the gas-phase ion-pair formation e⁻ + SnF2Cl2 → SnFCl2⁺ + F⁻ + e⁻ by PBE0-D3(BJ)//ωB97X-D3(BJ) (remark: not checked against measurements) → thermochemical threshold energy at 0 K 10.27 eV
InN (P63mc), Fe on In's site at the I2 stacking fault on (0001), charge 0 by HSE06 on r²SCAN geometries (remark: not checked against measurements) → segregation energy (on the site nearest the fault plane, negative if bound) 0.023 eV, segregation energy (on the lowest site near the fault, negative if bound) 0.000 eV
amorphous InGaZnO4 of low density (5.24 g/cm³), O atom (neighbours Ga at 1.87 Å (which has 4 O), Zn at 1.89 Å (3 O), Zn at 2.06 Å (4 O), Zn at 2.12 Å (4 O); 3.26 Å from the defect) at an O vacancy (charge +2; the missing O was bonded to 2 Ga and 2 Zn; nearest metals Zn at 1.8 Å, Zn at 2.5 Å, Ga at 2.5 Å, Ga at 2.6 Å and Zn at 3.5 Å) by HSE06 on r²SCAN geometries (remark: such values missed their lab check; a learned potential made the glass; includes a lasting rearrangement of the glass; the sign means little, as η is near 1) → quadrupole coupling C_Q of ¹⁷O 2.78 MHz, field-gradient asymmetry η 0.75
hydroxylated m-HfO2(-111) with 2.3 terminal and 2.3 bridging OH plus 2.3 H2O per nm², etch step *Hf + *OH + HF(g) → *Hf-F + H2O(g) (HF turning OH into H2O), 1.31 nm² cell by ωB97M-V//r²SCAN+rVV10 (remark: not checked against measurements) → adsorption energy before reaction (negative if bound) -0.71 eV, reaction energy (from the separated reactants to the separated products) -0.31 eV, reaction energy (from the separated reactants to the separated products, at the best site found) -0.48 eV, reaction energy (from the separated reactants to the adsorbed products, before desorption) -1.43 eV
the reaction IrCl(CO)2* → IrCl(CO)* + CO* on Al/Ir-terminated IrAl(110) by optB88-vdW//rev-vdW-DF2 (remark: this method puts whole depositions too far uphill) → reaction energy (each species adsorbed separately) -0.72 eV
bare Si(100), with buckled dimers (p(2×2)), N atom (bonded to 2 C and Zr) of intact adsorbed ZrCp(NMe2)3, coverage 0.85 per nm² by r²SCAN+rVV10 (remark: partly dissociated, with a bond stretched by over 18%) → bond length N-C 1.46 Å, bond length N-Zr 2.10 Å, height above the adsorbate-free surface's top heavy atom 3.2 Å
gas-phase formation of NbF4I and AlFI2 from NbF5 and AlI3 via ligand exchange by ωB97X-D3(BJ) → reaction entropy at 298 K and 1 bar 21.6 J/(mol K), zero-point contribution to the reaction enthalpy -0.1 kJ/mol
amorphous Al2O3 with 7.2 OH per nm², reaction O-[C4H12NSi]* + MoOCl4 → O-MoOCl3* + [C4H12NSi]Cl at a full inhibitor layer of bis(dimethylamino)dimethylsilane (bound by SiMe2(NMe2)2 + H* → SiC4H12N* + C2H7N; 1.8 per nm²), less one molecule per cell,, 1.11 nm² cell by rev-vdW-DF2//r²SCAN+rVV10 (remark: not checked against measurements; one patch of a glass that a learned potential made; other bonds change too; the slab has a lower form) → reaction energy (from the separated reactants to the adsorbed products) -0.84 eV, reaction energy (from the separated reactants to the separated products) -0.19 eV